Computed values

r2SCAN+rVV10 gives Ti-doped polar orthorhombic Hf0.5Zr0.5O2 (Pca2₁) with Ti on 6.25% of cation sites ((111) film at 0% biaxial strain, one quasi-random Hf15Zr15Ti2O64 cell, uniform polarization reversal with oxygen crossing the cation planes, through Pbcm) a volume per cation site at the transition state of 32.64 Å³ and a computed bandgap energy (at the transition state) of 3.5 eV.
r2SCAN+rVV10 gives h-BN-like Al0.75Sc0.25N with 18.8% Hf and 6.25% compensating vacancies on the cation sublattice, constrained to be planar (stress-free, one quasi-random Al24Sc12Hf9N48 cell) a volume per cation of 23.06 Å³ and an axial ratio of 1.258.
r2SCAN+rVV10 gives Ce-doped polar orthorhombic HfO2 (Pca2₁) with Ce on 6.25% of cation sites ((001) film at -3% biaxial strain, one quasi-random Hf30Ce2O64 cell, uniform polarization reversal with oxygen crossing the cation planes, through Pbcm) a volume per cation site at the transition state of 32.24 Å³ and a computed bandgap energy (at the transition state) of 2.3 eV.
r2SCAN+rVV10 predicts that Ca and Si co-doped wurtzite GaN (25% and 25% of cation sites, respectively) (stress-free, one quasi-random Ga24Ca12Si12N48 cell, lowest unconstrained path found for polarization reversal in 48 formula units) has a volume per cation site at the transition state of 24.46 Å³, a (c/a)_TS of 1.585 and a computed bandgap energy (at the transition state) of 1.4 eV.
r2SCAN+rVV10 gives wurtzite GaN with Sc on 41.7% of the cation sites, with the dopants confined to every second basal plane (stress-free, Ga28Sc20N48 cell) a volume per cation of 25.08 Å³, an axial ratio of 1.574 and an internal parameter u averaged over the cell of 0.3863.
r2SCAN+rVV10 gives Mg and Mo co-doped wurtzite AlN (12.5% and 4.17% of cation sites, respectively) (stress-free, one quasi-random Al40Mg6Mo2N48 cell, lowest unconstrained path found for polarization reversal in 48 formula units) a volume per cation site at the transition state of 21.93 Å³, a (c/a)_TS of 1.598 and a computed bandgap energy (at the transition state) of 1.0 eV.
r2SCAN+rVV10 predicts that Ce-doped polar orthorhombic Hf0.5Zr0.5O2 (Pca2₁) with Ce on 9.38% of cation sites (stress-free, one quasi-random Zr15Hf14Ce3O64 cell, uniform polarization reversal with the polar and spacer layers swapping roles) (remark: another path to the same state is lower) has a volume per cation site at the transition state of 36.48 Å³ and a computed bandgap energy (at the transition state) of 2.4 eV.
r2SCAN+rVV10 gives AlN in the flat-layer P6_3/mmc-type hexagonal structure (planarity imposed), 16.7% of cation sites occupied by Lu (clamped to the wurtzite phase's (0001) plane at +1% biaxial strain, one quasi-random Al40Lu8N48 cell) a volume per cation of 20.48 Å³, an axial ratio of 1.391 and a mean of the two in-plane normal stresses (positive in tension) of -21.9 GPa.
r2SCAN+rVV10 predicts that wurtzite-type GaN with boron substituted on 8.33% of the cation sites ((0001) film at +2% biaxial strain, one quasi-random Ga44B4N48 cell, lowest unconstrained path found for polarization reversal in 48 formula units) has a volume per cation site at the transition state of 22.53 Å³, a (c/a)_TS of 1.607 and a computed bandgap energy (at the transition state) of 2.2 eV.
r2SCAN+rVV10 predicts that tetragonal P42/nmc ZrO2 with Gd substituting 6.25% of the cation sites and charge-compensating vacancies on 1.56% of the O sites (clamped to the polar phase's (001) plane at -2% biaxial strain, in its own lowest orientation, one quasi-random Zr30Gd2O63 cell) has a volume per cation of 33.18 Å³ and a mean of the two in-plane normal stresses (positive in tension) of -6.4 GPa.
r2SCAN+rVV10 gives Y/Ta co-doped tetragonal HfO2 (P42/nmc) with 3.12% Y and 3.12% Ta on the cation sites (stress-free, one quasi-random Hf30YTaO64 cell) a volume per cation of 33.12 Å³.
r2SCAN+rVV10 predicts that Y,Ta-codoped polar orthorhombic ZrO2 (Pca2₁) with 6.25% Y and 6.25% Ta on the cation sites ((001) film at +2% biaxial strain, one quasi-random Zr28Y2Ta2O64 cell, uniform polarization reversal through the tetragonal structure) (remark: the band's highest image may be no saddle; the tetragonal structure is no minimum here, so the path may pass by others) has a volume per cation site at the transition state of 35.09 Å³ and a computed bandgap energy (at the transition state) of 4.4 eV.
r2SCAN+rVV10 gives Sc/V co-doped tetragonal ZrO2 (P42/nmc) with 3.12% Sc and 3.12% V on the cation sites (stress-free, one quasi-random Zr30ScVO64 cell) a volume per cation of 33.49 Å³.
r2SCAN+rVV10 predicts that antipolar orthorhombic (Pbca) HfO2 with Sr on 3.12% of the cation sites and compensating vacancies on 1.56% of the O sites (clamped to the polar phase's (111) plane at 0% biaxial strain, in its own lowest orientation, one quasi-random Hf31SrO63 cell) has a volume per cation of 33.31 Å³ and a mean of the two in-plane normal stresses (positive in tension) of 1.0 GPa.
r2SCAN+rVV10 gives La-doped polar orthorhombic Hf0.5Zr0.5O2 (Pca2₁) with La on 6.25% of cation sites and charge-compensating vacancies on 1.56% of O sites (clamped to the polar phase's (111) plane at -3% biaxial strain, in its own lowest orientation, one quasi-random Hf15Zr15La2O63 cell) a volume per cation of 33.25 Å³ and a mean of the two in-plane normal stresses (positive in tension) of -11.5 GPa.
r2SCAN+rVV10 predicts that polar orthorhombic (Pca21) HfO2 with Se on 6.25% of the anion sites (stress-free, Hf32O60Se4 cell, uniform polarization reversal with oxygen crossing the cation planes, through Pbcm) has a volume per cation site at the transition state of 34.33 Å³ and a computed bandgap energy (at the transition state) of 2.5 eV.
r2SCAN+rVV10 predicts that Sc,Nb-codoped polar orthorhombic HfO2 (Pca2₁) with 3.12% Sc and 3.12% Nb on the cation sites (stress-free, one quasi-random Hf30ScNbO64 cell, uniform polarization reversal through the tetragonal structure) has a volume per cation site at the transition state of 33.13 Å³ and a computed bandgap energy (at the transition state) of 3.8 eV.
r2SCAN+rVV10 predicts that polar orthorhombic (Pca21) Hf0.5Zr0.5O2 with Si on 6.25% of the cation sites (clamped to the polar phase's (111) plane at -1% biaxial strain, in its own lowest orientation, one quasi-random Hf15Zr15Si2O64 cell) has a volume per cation of 33.05 Å³, a ⟨δ_polar⟩ of the anions from fluorite sites of 0.223 Å and a mean of the two in-plane normal stresses (positive in tension) of -3.0 GPa.
r2SCAN+rVV10 predicts that Si-doped polar orthorhombic HfO2 (Pca2₁) with Si on 6.25% of cation sites ((001) film at +1% biaxial strain, one quasi-random Hf30Si2O64 cell, uniform polarization reversal with oxygen crossing the cation planes, through Pbcm) (remark: the polar phase is strongly distorted) has a volume per cation site at the transition state of 32.95 Å³ and a computed bandgap energy (at the transition state) of 4.6 eV.
r2SCAN+rVV10 gives wurtzite-type AlN with scandium substituted on 8.33% of the cation sites ((0001) film at -1% biaxial strain, one quasi-random Al44Sc4N48 cell, uniform polarization reversal through the layered hexagonal structure) a volume per cation site at the transition state of 18.72 Å³, a (c/a)_TS of 1.437 and a computed bandgap energy (at the transition state) of 3.0 eV.
r2SCAN+rVV10 predicts that polar orthorhombic (Pca21) HfO2 with V on 12.5% of the cation sites and compensating vacancies on 3.12% of the cation sites (stress-free, one quasi-random Hf27V4O64 cell) has a volume per cation of 33.09 Å³ and a ⟨δ_polar⟩ of the anions from fluorite sites of 0.212 Å.
r2SCAN+rVV10 gives wurtzite-type Al0.67Sc0.33N with yttrium substituted on 8.33% of the cation sites ((0001) film at -3% biaxial strain, one quasi-random Al28Sc16Y4N48 cell, lowest unconstrained path found for polarization reversal in 48 formula units) a volume per cation site at the transition state of 23.97 Å³, a (c/a)_TS of 1.648 and a computed bandgap energy (at the transition state) of 3.4 eV.
r2SCAN+rVV10 gives Pca2₁ HfO2 with 12.5% Sc on cation sites and 6.25% F on anion sites (stress-free, one quasi-random Hf28Sc4O60F4 cell, lowest unconstrained path found for polarization reversal in 32 formula units) a volume per cation site at the transition state of 32.93 Å³ and a computed bandgap energy (at the transition state) of 5.0 eV.
r2SCAN+rVV10 gives polar orthorhombic (Pca21) ZrO2 with Si on 6.25% of the cation sites ((001) film at -2% biaxial strain, one quasi-random Zr30Si2O64 cell) a volume per cation of 32.97 Å³, a ⟨δ_polar⟩ of the anions from fluorite sites of 0.234 Å and a mean of the two in-plane normal stresses (positive in tension) of -8.4 GPa.
r2SCAN+rVV10 gives Y,Ta-codoped polar orthorhombic Hf0.5Zr0.5O2 (Pca2₁) with 6.25% Y and 6.25% Ta on the cation sites (stress-free, one quasi-random Hf14Zr14Y2Ta2O64 cell) a volume per cation of 33.66 Å³ and a ⟨δ_polar⟩ of the anions from fluorite sites of 0.286 Å.
r2SCAN+rVV10 predicts that polar orthorhombic (Pca21) ZrO2 with La on 3.12% of the cation sites and F on 1.56% of the anion sites (stress-free, one quasi-random Zr31LaO63F cell, uniform polarization reversal with oxygen crossing the cation planes, through Pbcm) has a volume per cation site at the transition state of 33.48 Å³ and a computed bandgap energy (at the transition state) of 4.4 eV.
r2SCAN+rVV10 gives polar orthorhombic (Pca21) Hf0.5Zr0.5O2 with Al on 3.12% of the cation sites and F on 1.56% of the anion sites (stress-free, one quasi-random Zr16Hf15AlO63F cell, uniform polarization reversal through the tetragonal structure) a volume per cation site at the transition state of 33.55 Å³ and a computed bandgap energy (at the transition state) of 4.7 eV.
r2SCAN+rVV10 predicts that Ba-doped polar orthorhombic ZrO2 (Pca2₁) with Ba on 3.12% of cation sites and charge-compensating vacancies on 1.56% of O sites ((001) film at +2% biaxial strain, one quasi-random Zr31BaO63 cell, uniform polarization reversal with oxygen crossing the cation planes, through Pbcm) has a volume per cation site at the transition state of 34.12 Å³ and a computed bandgap energy (at the transition state) of 3.5 eV.
r2SCAN+rVV10 gives Mg-doped polar orthorhombic HfO2 (Pca2₁) with Mg on 3.12% of cation sites and charge-compensating vacancies on 1.56% of O sites ((001) film at +3% biaxial strain, one quasi-random Hf31MgO63 cell) a volume per cation of 34.59 Å³, a ⟨δ_polar⟩ of the anions from fluorite sites of 0.231 Å and a mean of the two in-plane normal stresses (positive in tension) of 11.3 GPa.
r2SCAN+rVV10 gives Mg and Ta co-doped wurtzite AlN (8.33% and 4.17% of cation sites, respectively) (stress-free, one quasi-random Al42Mg4Ta2N48 cell, lowest unconstrained path found for polarization reversal in 48 formula units) a volume per cation site at the transition state of 21.74 Å³, a (c/a)_TS of 1.599 and a computed bandgap energy (at the transition state) of 2.8 eV.
r2SCAN+rVV10 gives Pca2₁ ZrO2 with 12.5% Y on cation sites and 6.25% F on anion sites (stress-free, one quasi-random Zr28Y4O60F4 cell) a volume per cation of 34.69 Å³ and a ⟨δ_polar⟩ of the anions from fluorite sites of 0.279 Å.
r2SCAN+rVV10 predicts that GaN in the NaCl (B1) structure containing 16.7% yttrium on the metal sites (stress-free, one quasi-random Ga40Y8N48 cell) has a volume per cation of 21.64 Å³.